compound; system; functional; remark; peak normal stress σ_max in an ab initio tensile test [GPa]
Se substituting for Cu at the Σ5 (210)[001] symmetric tilt grain boundary in fcc Cu; one Se atom per 0.14 nm² of boundary, pulled along its normal at 0 K with the lateral lattice held, 30-site bicrystal 3.6 Å across at its narrowest with boundaries 12 Å apart; r2SCAN meta-GGA; "not checked against measurements; a rearranged structure's, as it gave way in part first, so it may depend much on the loading steps; usually a few % past an instability"; 14.5